Simulation summary

Q: What does r2SCAN+D3(BJ) give for TiMoSSe3 (P3m1) (remark: without LO-TO splitting)?
A: The highest zone-center phonon frequency is 391 cm-1.

Q: What does MACE-MPA-0+D3(BJ) (machine-learned potential) give for LuAuOS (Cmme)?
A: The bulk modulus is 96 GPa.

Task: estimate the MACE-MPA-0 (machine-learned potential) result for Ti2Pt3 (C2/m).
Answer: shear modulus (Hill average) 76.01 GPa, Young's modulus (Hill average) 203.0 GPa, Poisson's ratio (Hill average) 0.336, longitudinal speed of sound in a polycrystal 4.606 km/s, transverse speed of sound in a polycrystal 2.292 km/s and elastic Debye temperature 306.2 K

Q: What does r2SCAN meta-GGA give for SrCuIn2Ge (I4mm) (on the lattice of SrAuIn2Ge)?
A: The resistivity from phonons at 300 K (in the basal plane) is 11.28 μΩ cm, the resistivity from phonons at 300 K (along c) is 47.26 μΩ cm, the electron-phonon coupling constant λ is 0.243 and the electrons' mean free path at 300 K is 18.19 nm.

Task: estimate the EAM (force field) result for wolfram (P6/mmm) (remark: doubtful: it relaxed to a cell whose proportions differ from the given one's by over 8%).
Answer: lowest optical phonon at the zone centre (negative if imaginary) -75.77 cm⁻¹

Q: What does HSE06 hybrid DFT give for Hf2W2CN2 (Imm2)?
A: The density of states within about 0.2 eV of the Fermi level is 0.354 states/eV per atom.

Task: estimate the r2SCAN meta-GGA result for Mg3Pd6Ag2Au (C2/m).
Answer: density 9.832 g/cm³, mean distance to the nearest neighbour 2.764 Å, lattice constant a 9.439 Å, lattice constant b 5.844 Å, lattice constant c 6.921 Å and β of the conventional cell 95.96 °

Task: estimate the DFT-LDA result for Hg2Zn5S4Se3 (R3m) (remark: doubtful: it includes the strain energy of another functional's geometry).
Answer: formation energy -0.61 eV/atom